Computed values

LiBa$_{3}$RuNb$_{4}$O$_{15}$ (Pmc2$_{1}$) | r²SCAN (remark: the magnetic order is undecided) | maximum local magnetic moment 0.62 μB | magnitude of the spin polarisation P at the Fermi energy 66 %
Fe5B3 (I4/mcm) | r²SCAN | maximum local magnetic moment 2.42 μB | magnetic polarization J 1.88 T | magnitude of the spin polarisation P at the Fermi energy 21 % | energy by which FM order is favored over the best competing order 102.8 meV per magnetic atom
ScHfFe$_{6}$ (P$\bar{6}$m2) | r²SCAN | maximum local magnetic moment 2.66 μB | magnetic polarization J 1.26 T | magnitude of the spin polarisation P at the Fermi energy 26 % | energy by which FM order is favored over the best competing order 75 meV per magnetic atom
FeScAlVN$_{4}$ (Pc) | r²SCAN | maximum local magnetic moment 3.23 μB | magnetic polarization J 0.00 T | energy by which FM order is favored over the best competing order -41 meV per magnetic atom
LaCo$_{2}$AlO$_{5}$ (P1) | r2SCAN+U | maximum local magnetic moment 2.59 μB | magnetic polarization J 0.00 T | energy by which FM order is favored over the best competing order -38 meV per magnetic atom
CuO (P4$_{2}$/mmc) | r2SCAN+rVV10 | maximum local magnetic moment 0.58 μB | magnetic polarization J 0.00 T | energy by which FM order is favored over the best competing order -39 meV per magnetic atom [experiment: CuO (C2/c): ordered moment 0.65 μB (for Cu)]
FeAsO3 (R-3) | r2SCAN+U+rVV10 | maximum local magnetic moment 3.98 μB | magnetic polarization J 0.00 T | energy by which FM order is favored over the best competing order -23 meV per magnetic atom
ScCr$_{2}$W$_{2}$O$_{3}$F$_{9}$ (R32) | r2SCAN+U | maximum local magnetic moment 2.32 μB | magnetic polarization J 0.00 T | energy by which FM order is favored over the best competing order -15 meV per magnetic atom
Lu$_{3}$Fe$_{2}$AlSi$_{2}$ (Cmcm) | r²SCAN (remark: the magnetic order is undecided) | maximum local magnetic moment 2.29 μB | magnetic polarization J 0.00 T | magnitude of the spin polarisation P at the Fermi energy 0.00 % | energy by which FM order is favored over the best competing order -54.4 meV per magnetic atom
TiMn$_{3}$RuP$_{4}$ (C2/m) | r2SCAN+rVV10 | maximum local magnetic moment 3.35 μB | magnetic polarization J 0.02 T | magnitude of the spin polarisation P at the Fermi energy 28 % | energy by which FM order is favored over the best competing order -56 meV per magnetic atom
Sr$_{3}$VO$_{5}$ (P4/nmm) | r2SCAN+U (remark: the magnetic order is undecided) | maximum local magnetic moment 0.81 μB | magnetic polarization J 0.00 T | magnitude of the spin polarisation P at the Fermi energy 0.00 % | energy by which FM order is favored over the best competing order 0.0 meV per magnetic atom
FeInHf$_{2}$O$_{6}$ (P2$_{1}$/c) | r2SCAN+U (remark: the magnetic order is undecided) | maximum local magnetic moment 3.37 μB | magnetic polarization J 0.34 T | energy by which FM order is favored over the best competing order 0.0 meV per magnetic atom
CuSc2O4 (P21/c) | r2SCAN+rVV10 (remark: the magnetic order is undecided) | maximum local magnetic moment 0.65 μB | magnetic polarization J 0.15 T | energy by which FM order is favored over the best competing order 0.0 meV per magnetic atom
Sc$_{2}$Ta$_{2}$N (P4/nmm) | r²SCAN | maximum local magnetic moment 0.56 μB | magnetic polarization J 0.00 T | magnitude of the spin polarisation P at the Fermi energy 1 %
Co$_{2}$TiIn (P4/mmm) | r²SCAN | maximum local magnetic moment 1.30 μB | magnetic polarization J 0.00 T | magnitude of the spin polarisation P at the Fermi energy 0.00 % | energy by which FM order is favored over the best competing order -25 meV per magnetic atom
BiFe$_{3}$O$_{6}$ (Pc) | r2SCAN+U+rVV10 | maximum local magnetic moment 3.91 μB | energy by which FM order is favored over the best competing order -221 meV per magnetic atom